Simulation summary

DFT-HSE06 gives a Ge monovacancy near the interface between GeO2 and Ge(001) (2.1 Å into the Ge from interface 1, at a site bonded to 4 Ge) (remark: one site in one model; shallow levels aren't counted; the defect moves or rebonds away from this site; includes a wider rearrangement of the stack) a stable charge with the Fermi level at the VBM of Ge of 0.00 e and a stable charge with the Fermi level at the CBM of Ge of -2 e.